{"formula": "AlSiCN", "sg": "No. 156", "xc": "PBEsol on HSE06 bands+SOC", "remark": "doubtful", "hole mobility at 300 K (along c) [cm²/(V s)]": 22.53}
{"formula": "ZrGeC2", "sg": "No. 156", "xc": "PBEsol on HSE06 bands+SOC", "remark": "doubtful", "hole mobility at 300 K (along c) [cm²/(V s)]": 3.788}